DFT results

formula; space group; system; theory; remark; result
clean (0001) facet of Co; -; "bis(ethylcyclopentadienyl)ruthenium adsorbed on a full inhibitor layer of (dimethylamino)trimethylsilane (bound by SiMe3(NMe2) → SiC5H14N* + ½ H2; 2.0 per nm²), 1.47 nm² cell, gas at 10 Pa"; transition-state theory on rev-vdW-DF2//r²SCAN+rVV10; "not checked against measurements; with estimated vibrations"; base-10 logarithm of the equilibrium fractional coverage of the intact adsorbate at 250 °C, without reactions -7.6
hexagonal GaN (P63mc) with Zn substituting for 2.78% of the Ga atoms (1.2×10²¹ cm⁻³); -; periodic array of neutral dopants, at the undoped r2SCAN lattice, no spin-orbit coupling; HSE06 on r²SCAN geometries; "not checked against measurements; its carriers are neither clearly free nor bound; the valence band edge is ill-defined"; "doping-induced shift of the lowest level of the split valence band edge (minority spin) -0.226 eV; share of the valence-band-edge spectral weight in its lowest-energy split component (minority spin) 29 %; change in energy with doping of the next-to-lowest level split from the top of the valence band, for minority spin 0.365 eV; spectral weight of the next-to-lowest minority-spin level formed by the splitting of the top of the valence band 68 %"
amorphous HfO2 film surface with an areal OH density of 6.7/nm²; -; reaction AsH3 → AsH2* + H* (with the H going to the surface's O), 1.19 nm² cell; optB88-vdW//r²SCAN+rVV10; "r2SCAN+rVV10 missed its lab check on barriers; one patch of a glass that a learned potential made; other bonds change too"; "reaction barrier from the adsorbed state 0.88 eV; apparent activation energy relative to the separated reactants 0.35 eV"
β-silicon nitride; -; Ta_{i} center, charge -2, spin 1/2, about C1 symmetry, nucleus: Si with 4 N at 1.80 to 1.95 Å and 1 Ta at 2.46 Å, 2.46 Å from the atom with the most spin; PBEsol on HSE06 geometries; "a lower, rearranged state exists; the isotropic part lacks core polarization"; "isotropic part of the ²⁹Si hyperfine tensor 23.5 MHz; silicon-29 dipolar hyperfine coupling constant (A∥ − A_iso)/2 0.90 MHz"
beta-Ga2O3; C2/m; Mn on Ga's site, on the 4i site with 6 O neighbours at a mean 2.00 Å; DFT-HSE06; -; "minimum Mn–O interatomic distance in charge state -1 2.05 Å; off-center displacement of Mn (charge state -1) 0.05 Å"
otherwise H-passivated 4H-SiC(000-1) surface with bilayer-high steps; -; "reaction SiCl3CH3(g) → SiCl2CH3* + Cl* (dissociative adsorption; SiCl2CH3 goes to the C atom and Cl to the Si atom) at an atom of a step's edge and a top atom bonded to it (bare Si and bare C), 2.62 nm² cell"; r²SCAN+rVV10; -; "Bader partial charge of the reacting carbon atom at the transition state -2.77 e; Bader partial charge of the reacting chlorine atom at the transition state -0.77 e"
gas-phase dissociation NiCl2(SMe2) → NiCl2 + Me2S; -; -; r²SCAN-D4//ωB97X-D3(BJ); not checked against measurements; 0 K bond dissociation energy 1.18 eV
orthorhombic Pca2₁ Hf0.5Zr0.5O2; -; (001) film at -2% biaxial strain, one quasi-random Hf16Zr16O64 cell, single domain, axis 1 the long one and 3 along the polarization as counted from fluorite; r²SCAN+rVV10; not checked against measurements; "C44 97 GPa; C55 107 GPa; C66 154 GPa"
gas-phase reaction SiH3(NMe2) → SiH4 + MeN=CH2; -; -; PBE0-D3(BJ); not checked against measurements; "enthalpy of activation, ΔH‡, at T = 298 K for one step 315.6 kJ mol⁻¹; single-step entropy of the transition state relative to the reactants at 298 K and 1 bar -3 J/(mol K)"
clean (111) facet of Cu; -; "RuO4 adsorbed on a full inhibitor layer of 1,2,4-triazole (bound by triazole → C2H2N3* + ½ H2; 5.4 per nm²), 1.48 nm² cell"; optB88-vdW//r²SCAN+rVV10; "not checked against measurements; it binds more strongly between the inhibitors"; energy change on adsorption of the intact molecule (negative if bound) -0.54 eV
orthorhombic antipolar HfO2 (space group No. 61, Pbca) containing barium on 3.12% of its cation sites and charge-balancing oxygen vacancies on 1.56% of its O sites; -; clamped to the polar phase's (001) plane at -2% biaxial strain, in its own lowest orientation, one quasi-random Hf31BaO63 cell; DFT-r2SCAN; not checked against measurements; theoretical bandgap energy (counting any defect levels) 4.68 eV
MgO; Fm-3m; Co on Mg's site; DFT-r2SCAN; -; "minimum Co–O interatomic distance in charge state +2 1.91 Å; off-center displacement of Co (charge state +2) 0.00 Å; minimum Co–O interatomic distance in charge state 0 2.11 Å; off-center displacement of Co (charge state 0) 0.00 Å"
Si(OEt)4 adsorbed on Si(100)-(2×1), with one H on each dimer atom; -; coverage 0.85 per nm², intact; r²SCAN+rVV10; -; "adsorbate net charge from Bader analysis -0.02 e; vacuum-level change caused by the adsorbate -0.11 eV"
an O vacancy near the interface of amorphous Al2O3 on amorphous InGa3Zn2O8; -; 1.2 Å into the amorphous Al2O3 from interface 1, total charge +1, reaction: H in the O vacancy → the vacancy + H on a nearby anion; r²SCAN + harmonic transition-state theory; "one path at one site in one model; only H's modes are counted; no tunnelling; not checked against measurements"; "forward H/D kinetic isotope effect at 125 °C 2.4; forward H/D kinetic isotope effect at 400 °C 1.8; k_H/k_D for the reverse reaction at 125 °C 4.4; k_H/k_D for the reverse reaction at 400 °C 2.5"
gaseous (SiCl3)2O; -; name: hexachlorodisiloxane; ωB97M-V//ωB97X-D3(BJ); -; change in cation energy upon geometry optimization from the neutral structure -0.94 eV
stepped Rh(211) with one Rh atom at a depth of 0.7 Å replaced by Al; -; -; r²SCAN+rVV10 on rescaled rev-vdW-DF2 geometries; "the same calculation in rev-vdW-DF2 missed its lab check on pure metals; the slab may have a lower magnetic state"; "ΔE_sub (Al from Al(s), Rh to Rh(s)) -2.43 eV; segregation energy relative to the equivalent site 4.5 Å below the surface (negative if this site is favored) -0.68 eV"
single gas-phase pair of neutral Co and Nb atoms; -; lowest electronic state found, head-on collision, by centre-of-mass energy; scalar-relativistic ωB97M-V; not checked against measurements; "minimum internuclear distance at a collision energy of 1000 eV 0.597 Å; minimum internuclear distance at a collision energy of 3000 eV 0.4172 Å"
gas-phase adduct of MoBr4 with SiH4 preceding oxidative addition to form MoH(SiH3)Br4; -; triplet; ωB97M-V//ωB97X-D3(BJ); not checked against measurements; ΔH_298 with respect to the isolated reactants -5.8 kJ mol⁻¹
(110)-oriented germanium in which every top surface atom carries one H atom; -; etch step (*Ge)(*GeH)2GeCl + HCl(g) → (*Ge)(*GeH)GeCl2 + *GeH2 (HCl breaking the Ge-Ge chain bond), 1.36 nm² cell; rev-vdW-DF2//r²SCAN+rVV10; not checked against measurements; energy change on forming the product from the separated reactants 1.02 eV
MnCl2 (10-14) surface; -; reaction Mn(py)* + 2 Cl* → Mn vacancy + MnCl2(py)(g) (py = pyridine) at a top Mn atom (originally bonded to 5 Cl), 1.58 nm² cell; HSE06-D3(BJ)//r²SCAN+rVV10; not checked against measurements; E_des of the etch product 2.95 eV
Mo(cyclo[C(CHCH3)CHCHCHCHCH]) adsorbed on Mo(111); -; -; rev-vdW-DF2; -; "nearest-neighbor distance from adsorbate Mo to surface Mo 2.58 Å; shortest interfacial C–Mo bond, adsorbate C to surface Mo 2.26 Å; length of the longest C-C bond within the adsorbed species 1.52 Å; d_max(Mo-C) within the adsorbate 2.37 Å"
second transition state in the aqueous cleavage of the Si-Si bond of SiH3-SiH3 (a cluster model of silicon) by H2F3⁻; -; "3 further explicit waters, etchant at 1 mol/L, associative path; at this point: Si-Si breaks and 2 H transfers"; B3LYP-D4/C-PCM; -; "r(Si–Si_leaving) 3.384 Å; imaginary frequency magnitude 155 cm⁻¹"
RhAl; Pm-3m; off-center N on Rh's site; PBEsol + defect scattering theory; not checked against measurements; residual resistivity increase per at.% of defects, dilute limit 18.7 μΩ cm per at.%
bare (110) face of RuAl; -; "F atom (in F5Mo; bonded to Mo, and to Ru of the surface) of reacted MoF6 (split into F5Mo (on Al and Ru) and F (on Al and Ru)), coverage 1.00 per nm²"; RPBE ΔSCF on r²SCAN+rVV10 geometries; "its lab check passed, but had no case like this; other products may be lower"; fluorine 1s electron binding energy below the Fermi level after calibration against a single experimental peak 684.28 eV
a bilayer of α-In2Se3-type Ga2Se3 (fourfold side down) in AbBcA AcCbA stacking; -; sites lettered from the bottom, anions in capitals; rev-vdW-DF2; "not checked against measurements; rough, as the gap is nearly or fully closed; sensitive to the choice of valence shells"; "energy relative to AbBcA BaAcB stacking 77.95 meV per unit cell; interlayer distance between facing atomic planes 3.854 Å"
SiClN(CH3)2 on Si-terminated Mo3Si(110); -; -; rev-vdW-DF2; -; "q_ads (Bader) -0.15 e; ΔΦ upon adsorption (1 adsorbate per 1.35 nm²) -0.19 eV; highest harmonic wavenumber of the adsorbate 3024 cm⁻¹"
amorphous Ga-Zn oxide (Ga:Zn = 1:5); -; "O atom (bonded to 4 Zn; 2.73 Å from the defect) at interstitial H (charge -1; as H on metal; nearest metals Zn at 1.6 Å, Zn at 1.7 Å, Zn at 2.2 Å, Zn at 2.8 Å and Zn at 3.2 Å)"; DFT-r2SCAN; "such values missed their lab check; a learned potential made the glass; usually not the lowest form at this charge; includes a lasting rearrangement of the glass"; "¹⁷O NMR quadrupolar coupling parameter C_Q -1.93 MHz; electric field gradient asymmetry parameter 0.17"
clean (110) facet of W; -; "reaction MoF6 → MoF5* + F* at a full inhibitor layer of 3-hexyne (bound by hexyne → C6H9* + ½ H2; 3.4 per nm²), 1.48 nm² cell, gas at 10 Pa"; transition-state theory on optB88-vdW//r²SCAN+rVV10; "not checked against measurements; a product has no bond to the surface, and might desorb; each molecule is taken to wait as the bound ion; from a constrained structure, not a true saddle; its electronic state is in doubt; with estimated vibrations"; log10(k_−1/s⁻¹) for the reverse step at 400 °C 8.1
gaseous GaH2F⁻; -; doublet, anion of: fluorodihydridogallium; ωB97X-D3(BJ); -; "center-to-ligand Ga-H separation 1.623 Å; internuclear separation R(Ga–F) 1.857 Å; θ_F-Ga-H 106 deg; H-Ga-H bond angle 114 deg"
a regular Zn-O bond near the interface of amorphous Al2O3 on amorphous InGaZn4O7; -; 0.1 Å into the amorphous InGaZn4O7 from interface 2, total charge 0, reaction: Zn-O + H2O → Zn-OH + H-O; RPBE; "one path at one site in one model; the bonds that change differ from those named; an end point may not be fully relaxed; the path dips below its end; not checked against measurements"; reaction energy, ΔE 0.60 eV
5-layer stack of WSe2 in AbA BcB CbC AcA CaC stacking; -; sites lettered from the bottom, anions in capitals; r²SCAN+rVV10; not checked against measurements; "mean electrostatic potential at the atomic positions in layer 5 referenced to that in layer 4 (bottom layer counted first) -6.8 mV; interlayer charge transfer (electrons moving from layer 4 up to layer 5) 0.11 ×10¹² cm⁻²"
gas-phase ion-pair formation e⁻ + Zr(MeCp)2Me → Zr(MeCp)2⁺ + CH3⁻ + e⁻; -; -; r²SCAN-D4//ωB97X-D3(BJ); not checked against measurements; thermodynamic energy threshold E_thr at 0 K 7.99 eV